Simulation summary

r²SCAN run on Pt₂P in Cmc2₁ finished: mean atomic volume = 15 Å3/atom
r2SCAN+rVV10 run on RbAgPuSeS₂ in P2₁/m finished: number of 4p electrons per rubidium atom in filled states = 6.0, occupied Rb 4p band centre relative to E_F = -10.87 eV, number of 4d electrons per silver atom in filled states = 9.8, occupied Ag 4d band centre relative to E_F = -3.99 eV, number of 6d electrons per plutonium atom in filled states = 2.4, number of 5f electrons per plutonium atom in filled states = 5.0
r2SCAN+rVV10 run on GaSi₂Te₆ in C2/c finished: Ga-4s N(E_F) per eV per Ga atom = 0.017, Ga-4p N(E_F) per eV per Ga atom = 0.041, Si-3p N(E_F) per eV per Si atom = 0.043, Te-5s N(E_F) per eV per Te atom = 0.010, Te-5p N(E_F) per eV per Te atom = 0.61
r²SCAN run on K7Ta(SO4)6 in R-3 finished: average Bader charge of K = 0.90 e, average Bader charge of Ta = 3.12 e, average Bader charge of S = 4.07 e, average Bader charge of O = -1.41 e
r²SCAN run on Ta3Fe7NiPt in P3m1 finished: average Bader volume of Ta = 14.5 Å^3, average Bader volume of Fe = 11.7 Å^3, average Bader volume of Ni = 12.6 Å^3, average Bader volume of Pt = 19.4 Å^3
r2SCAN+rVV10 run on SrCaMgSbAs in Cmc2₁ finished: number of 5s electrons per antimony atom in filled states = 1.8, centroid of the occupied Sb 5s PDOS (E_VBM = 0) = -8.72 eV, number of 5p electrons per antimony atom in filled states = 5.0, centroid of the occupied Sb 5p PDOS (E_VBM = 0) = -1.70 eV, number of 4s electrons per arsenic atom in filled states = 1.8, centroid of the occupied As 4s PDOS (E_VBM = 0) = -10.07 eV
r2SCAN+rVV10 shifted to the HSE06 gap run on CuBr₂·4H₂O in P2₁/c finished: long-wavelength refractive index = 1.75, electronic part of the relative permittivity (ε_el) = 3.07, real part of the complex refractive index at 589 nm = 1.83, birefringence in the long-wavelength limit = 0.216, birefringence Δn at 589 nm = 0.320, V_d = 8.0
r²SCAN run on Mg₃Ag₂Zn₂P₄ in P3̄m1 finished: average Bader volume of Mg = 6.4 Å^3, average Bader volume of Ag = 20.7 Å^3, average Bader volume of Zn = 14.4 Å^3, average Bader volume of P = 27.2 Å^3